We ran transition-state theory on r2SCAN+rVV10 on tetrakis(dimethylamido)hafnium adsorbed on a full inhibitor layer of butylphosphonic acid (bound by BuPO3H2 + OH* → PC4H10O3* + H2O; 3.4 per nm²) on amorphous MoO3 with 4.1 OH per nm² (a model of molybdenum's native oxide) (1.46 nm² cell) (remark: not checked against measurements; its electronic state is in doubt; one patch of a glass that a learned potential made; with estimated vibrations) and found that its Ea(molecular desorption, 250 °C) in the Arrhenius rate law is 1.23 eV, its log₁₀ of the Arrhenius prefactor for desorption of the intact molecule, in s⁻¹, at 250 °C is 20.4, its log10[k_des,mol (s⁻¹)] at 150 °C is 5.8, its log10[k_des,mol (s⁻¹)] at 250 °C is 8.6 and its log10[k_des,mol (s⁻¹)] at 350 °C is 10.5.

When the reaction Ru(dmbd)(CO)3 → RuC9H10O3* (in which its C bonds to the surface's O; Ru(dmbd)(CO)3 = tricarbonyl(2,3-dimethylbutadiene)ruthenium) on bare amorphous HfO2 substrate (cell footprint 1.19 nm², gas pressure set to 10 Pa) is calculated with transition-state theory on rev-vdW-DF2//r2SCAN+rVV10 (remark: this method missed its lab check on sticking probabilities; one patch of a glass that a learned potential made; the product can fall back, so it assumes a further step that takes 1 s), the log10 of the net rate per site in s⁻¹ at 150 °C, ignoring competing reactions is -3.7, the log10 of the net rate per site in s⁻¹ at 250 °C, ignoring competing reactions is -6.2, the log10 of the net rate per site in s⁻¹ at 350 °C, ignoring competing reactions is -8.0 and the log10 of the net rate per site in s⁻¹ at 450 °C, ignoring competing reactions is -9.2.

We ran r2SCAN+rVV10 on the reaction Mo(CO)6 → Mo(CO)5* + CO* at a full inhibitor layer of N,N-dimethylaniline (bound by PhNMe2 → C8H10N* + ½ H2; 2.0 per nm²), less one molecule per cell, on clean (110) facet of Mo (cell footprint 1.54 nm²) (remark: an unconfirmed saddle) and found that its Bader net atomic charge of the reacting C at the saddle point is 0.09 e.

When the reaction O-H* + Ta(NtBu)(NMe2)3 → O-Ta(NtBu)(NMe2)2* + HNMe2 (Ta(NtBu)(NMe2)3 = (tert-butylimido)tris(dimethylamido)tantalum) at a full inhibitor layer of (dimethylamino)trimethylsilane (bound by SiMe3(NMe2) + H* → SiC3H9* + C2H7N; 2.8 per nm²), less one molecule per cell, on OH-terminated amorphous SiO2 (4.1 OH nm⁻²) (cell footprint 1.45 nm², gas pressure set to 10 Pa) is calculated with transition-state theory on optB88-vdW//r2SCAN+rVV10 (remark: not checked against measurements; includes a rearrangement of the surface; one patch of a glass that a learned potential made; the slab has a lower form; with estimated vibrations), the log10 of the net rate per site in s⁻¹ at 150 °C, ignoring competing reactions is 4.1, the log10 of the net rate per site in s⁻¹ at 250 °C, ignoring competing reactions is 4.1 and the log10 of the net rate per site in s⁻¹ at 350 °C, ignoring competing reactions is 3.8.

When the reaction C7H18NO3Si* + H* → C7H19NO3Si at a full inhibitor layer of (3-aminopropyl)triethoxysilane (bound by APTES + H* → SiC7H18NO2* + C2H6O; 0.9 per nm²) on OH-terminated amorphous Al2O3 (7.2 OH nm⁻²) (cell footprint 1.11 nm²) is calculated with transition-state theory on optB88-vdW//r2SCAN+rVV10 (remark: r2SCAN+rVV10 missed its lab check on layers' densities and losses; one patch of a glass that a learned potential made; the slab has a lower form), the log10 of the net rate per site in s⁻¹ at 150 °C, ignoring competing reactions is -10.0, the log10 of the net rate per site in s⁻¹ at 250 °C, ignoring competing reactions is -4.0, the log10 of the net rate per site in s⁻¹ at 350 °C, ignoring competing reactions is 0.0 and the log10 of the net rate per site in s⁻¹ at 450 °C, ignoring competing reactions is 2.8.

We ran transition-state theory on rev-vdW-DF2//r2SCAN+rVV10 on (cyclopentadienyl)trimethoxohafnium adsorbed on a full inhibitor layer of acetic acid (bound by AcOH → C2H3O2* + ½ H2; 6.7 per nm²), less one molecule per cell, on clean (111) facet of Cu (cell footprint 1.48 nm², gas pressure set to 10 Pa) (remark: not checked against measurements; with estimated vibrations) and found that its log10 θeq of the intact molecule at 250 °C, neglecting reactions is -9.3.

We ran transition-state theory on r2SCAN+rVV10 on the reaction [C4H10O3Si]H* + HfCp(NMe2)3 → [C4H10O3Si]Hf(C5H5)(NMe2)2* + HNMe2 (HfCp(NMe2)3 = (cyclopentadienyl)tris(dimethylamido)hafnium) at a full inhibitor layer of butyltrihydroxysilane (bound by Si(nBu)(OH)3 → SiC4H11O3* + ½ H2; 5.4 per nm²), less one molecule per cell, on clean (110) facet of W (cell footprint 1.48 nm², gas pressure set to 10 Pa) (remark: not checked against measurements; a product has no bond to the surface, and might desorb; an unconfirmed saddle; the reference layer relaxed to a lower form; the separated products may be too high; with estimated vibrations) and found that its log10 of the net rate per site in s⁻¹ at 150 °C, ignoring competing reactions is -17.9, its log10 of the net rate per site in s⁻¹ at 250 °C, ignoring competing reactions is -15.8 and its log10 of the net rate per site in s⁻¹ at 350 °C, ignoring competing reactions is -14.4.

We ran transition-state theory on rev-vdW-DF2//r2SCAN+rVV10 on the reaction [C6H5O]* + Hf(NMe2)4 → NMe2* + [C6H5O]Hf(NMe2)3* (Hf(NMe2)4 = tetrakis(dimethylamido)hafnium) at a full inhibitor layer of phenol (bound by phenol → C6H5O* + ½ H2; 2.5 per nm²) on clean (0001) facet of Ru (cell footprint 1.57 nm², gas pressure set to 10 Pa) (remark: not checked against measurements; an unconfirmed saddle; the product can fall back, so it assumes a further step that takes 1 s; with estimated vibrations) and found that its log10 of the net rate per site in s⁻¹ at 150 °C, ignoring competing reactions is -16.5, its log10 of the net rate per site in s⁻¹ at 250 °C, ignoring competing reactions is -16.5 and its log10 of the net rate per site in s⁻¹ at 350 °C, ignoring competing reactions is -17.1.

We ran transition-state theory on r2SCAN+rVV10 (no better than guessing on published processes) on the initial uptake of tricarbonyl(cycloheptatriene)molybdenum with no inhibitor on bare molybdenum(110) versus amorphous HfO2, OH coverage 6.7 nm⁻² (precursor partial pressure 10 Pa) (remark: this method missed its lab check on sticking probabilities; first steps on ideal surfaces, not a film's selectivity; one patch of a glass that a learned potential made; the limits are for a further step that takes 1 s or no time; this approach missed its lab check on selectivity; uptake on HfO2 may be too low; uptake on Mo(110) may be too high) and found that its lower bound on the base-10 logarithm of the uptake rate on Mo(110) relative to HfO2 at 150 °C is 11.1 and its upper limit of the log10 uptake-rate ratio Mo(110)/HfO2 at 150 °C is 12.2.

We ran r2SCAN+rVV10 on the reaction [C6H6N]* + Mo(CO)6 → [C6H6N]Mo(CO)5* + CO at a full inhibitor layer of aniline (bound by aniline → C6H6N* + ½ H2; 4.5 per nm²), less one molecule per cell, on TiN(100) (clean surface) (cell footprint 1.78 nm²) (remark: not checked against measurements; its electronic state is in doubt) and found that its activation barrier from the adsorbed state is 1.44 eV.

When trichloro(cyclopentadienyl)hafnium adsorbed on disordered RuO2 layer on Ru(0001), with 3.8 OH per nm² (a model of ruthenium's native oxide) (1.57 nm² cell) is calculated with r2SCAN+rVV10 (remark: a structure isn't fully relaxed; includes a change of the surface's moments; one patch of a glass that a learned potential made), the dipole moment change per cell upon adsorption (positive end outward = positive) is 0.07 e Å, the adsorption-induced work function change is -0.08 eV, the ZPE correction to the adsorption energy is 0.04 eV and the entropy of adsorption in the harmonic approximation at 250 °C and 1 bar is -214 J/(mol K).

We ran RPBE//r2SCAN+rVV10 on the reaction Hf(MeCp)2Me2 → Hf(MeCp)2Me* + Me* (Hf(MeCp)2Me2 = dimethylbis(methylcyclopentadienyl)hafnium) on clean C54-TiSi2(001) (cell footprint 1.57 nm²) (remark: r2SCAN+rVV10 missed its lab check on barriers; its electronic state is in doubt; the saddle may be that of another motion; the slab has a lower form) and found that its transition-state energy relative to the separated reactants is 1.17 eV.

We ran optB88-vdW//r2SCAN+rVV10 on MoCl5 adsorbed on a full inhibitor layer of ethanol (bound by EtOH + OH* → C2H5O* + H2O; 4.5 per nm²), less one molecule per cell, on hydroxylated monoclinic ZrO2(-111) with 4.5 bridging OH nm⁻² (cell footprint 1.33 nm²) (remark: not checked against measurements; includes a rearrangement of the surface) and found that its molecular adsorption energy (negative if bound) is -1.77 eV.

When the reaction Mo(cht)(CO)2* + H2 → Mo(cht)(CO)(H2)* + CO on AlN(0001), with NH2 on three in four of the top Al atoms and NH3 on the rest, carrying the product of Mo(cht)(CO)3 → Mo(cht)(CO)2* + CO (1.00 nm² cell, gas at 10 Pa) is calculated with transition-state theory on HSE06-D3(BJ)//r2SCAN+rVV10 (remark: not checked against measurements; the ligand could probably leave far faster unaided; the polar slab has an unscreened field; with estimated vibrations), the base-10 logarithm of the unimolecular rate constant from the adsorbed state in s⁻¹ at 250 °C is -7.4.

We ran transition-state theory on optB88-vdW//r2SCAN+rVV10 on the reaction Mo(NMe2)3* + H2 → MoH(NMe2)2* + HNMe2 on Si(100)-(2×1), with one H on each dimer atom, carrying the product of Si-H* + Mo(NMe2)4 → Si-Mo(NMe2)3* + HNMe2 (cell footprint 1.18 nm², gas pressure set to 10 Pa) (remark: not checked against measurements; the precursor's own reaction is doubtful) and found that its kB T² d ln k_des/dT for the gaseous product at 250 °C is 0.61 eV and its log10(k_des/s⁻¹) of the gaseous product at 250 °C is 11.3.

We ran transition-state theory on r2SCAN+rVV10 on the reaction SiC5H14N* → SiC4H12N* + CH* + H* at a full inhibitor layer of (dimethylamino)trimethylsilane (bound by SiMe3(NMe2) → SiC5H14N* + ½ H2; 1.9 per nm²) on clean (111) facet of Ir (cell footprint 1.59 nm²) (remark: this method missed its lab check on layers' densities and losses; with estimated vibrations) and found that its kB T² d ln k_fwd/dT at 250 °C is 0.40 eV, its forward Arrhenius parameter lg(A/s⁻¹) at 250 °C is 13.0, its log10 of the forward reaction rate constant in s⁻¹, T = 250 °C is 9.2 and its log₁₀ of the forward reaction rate per surface site (s⁻¹) at 250 °C, back reaction ignored is 9.2.

We ran transition-state theory on rev-vdW-DF2//r2SCAN+rVV10 on the reaction Ru(C5H5)* + H2 → RuH(C5H5)* + H* (with that H on an atom that held the fragment) on amorphous WO3 with 4.1 OH per nm² (a model of tungsten's native oxide), carrying the product of O-H* + RuCp2 → O-Ru(C5H5)* + CpH (1.46 nm² cell, gas at 10 Pa) (remark: not checked against measurements; one patch of a glass that a learned potential made; the path was followed in a higher electronic state; the precursor's own reaction is doubtful) and found that its base-10 logarithm of the unimolecular rate constant from the adsorbed state in s⁻¹ at 250 °C is -0.8.

We ran transition-state theory on rev-vdW-DF2//r2SCAN+rVV10 on the reaction N-H* + HfCp(NMe2)3 → N-Hf(C5H5)(NMe2)2* + HNMe2 (HfCp(NMe2)3 = (cyclopentadienyl)tris(dimethylamido)hafnium) on a-Si3N4 slab terminated by NH2 (4.3 nm⁻²) and NH (4.3 nm⁻²) (cell footprint 1.16 nm², gas pressure set to 10 Pa) (remark: this method missed its lab check on sticking probabilities; a lower, reacted state exists; its edge-sharing tetrahedra may be unusually reactive; one patch of a glass that a learned potential made; the slab has a lower form) and found that its kB T² d ln k/dT for the reaction from the adsorbed state at 250 °C is 0.56 eV, its base-10 logarithm of the unimolecular rate constant from the adsorbed state in s⁻¹ at 250 °C is 5.7, its log10 of the rate constant of the reverse reaction in s⁻¹ at 250 °C is 10.4 and its log10 of the reaction probability per impingement at T = 250 °C is -5.4.

When the reaction [C4H10O3P]* + Ru(tmm)(CO)3 → [C4H10O3P]Ru(tmm)(CO)2* + CO (Ru(tmm)(CO)3 = tricarbonyl(trimethylenemethane)ruthenium) at a full inhibitor layer of butylphosphonic acid (bound by BuPO3H2 + OH* → PC4H10O3* + H2O; 4.7 per nm²) on OH-terminated amorphous Ta2O5 (4.7 OH nm⁻²) (cell footprint 1.27 nm²) is calculated with r2SCAN+rVV10 (remark: not checked against measurements; one patch of a glass that a learned potential made; the slab has a lower form), the adsorbed-product state energy with respect to the isolated reactants is 2.21 eV.

We ran transition-state theory on rev-vdW-DF2//r2SCAN+rVV10 on the reaction Si-H* + Hf(NEtMe)4 → Si-NEtMe* + HfH(NEtMe)3 (Hf(NEtMe)4 = tetrakis(ethylmethylamido)hafnium) on 4H-SiC(0001) surface with each outermost Si atom capped by a single H (cell footprint 1.56 nm², gas pressure set to 10 Pa) (remark: this method missed its lab check on sticking probabilities; a lower path may exist; on the hexagonally stacked one of this polytype's two terraces; with estimated vibrations) and found that its log10 of the net rate per site in s⁻¹ at 150 °C, ignoring competing reactions is -31.0, its log10 of the net rate per site in s⁻¹ at 250 °C, ignoring competing reactions is -26.1, its log10 of the net rate per site in s⁻¹ at 350 °C, ignoring competing reactions is -22.7 and its log10 of the net rate per site in s⁻¹ at 450 °C, ignoring competing reactions is -20.2.

When the reaction O-H* + Hf(NMe2)4 → O-Hf(NMe2)3* + HNMe2 (Hf(NMe2)4 = tetrakis(dimethylamido)hafnium) at a full inhibitor layer of (dimethylamino)trimethylsilane (bound by SiMe3(NMe2) + H* → SiC3H9* + C2H7N; 2.8 per nm²), less one molecule per cell, on OH-terminated wurtzite ZnO(0001) with a bridging hydroxyl density of 5.6 nm⁻² (cell footprint 1.44 nm², gas pressure set to 10 Pa) is calculated with transition-state theory on rev-vdW-DF2//r2SCAN+rVV10 (remark: not checked against measurements; other bonds change too; the polar slab has an unscreened field; with estimated vibrations), the kB T² d ln k/dT for the reaction from the adsorbed state at 250 °C is 0.57 eV, the base-10 logarithm of the unimolecular rate constant from the adsorbed state in s⁻¹ at 250 °C is 7.6, the log10 of the rate constant of the reverse reaction in s⁻¹ at 250 °C is 9.5 and the log10 of the reaction probability per impingement at T = 250 °C is -5.0.

When the reaction O-H* + MoOCl4 → O-MoOCl3* + HCl on Si0.5Ge0.5(100) with Si–Ge dimers each carrying OH on the Si and H on the Ge, the OH alternating sides along the row (cell footprint 1.22 nm², gas pressure set to 10 Pa) is calculated with transition-state theory on HSE06-D3(BJ)//r2SCAN+rVV10 (remark: r2SCAN+rVV10 missed its lab check on sticking probabilities; its electronic state is in doubt; one random arrangement of the alloy), the log10 of the rate constant of the reverse reaction in s⁻¹ at 250 °C is 11.4 and the log10 of the reaction probability per impingement at T = 250 °C is 0.0.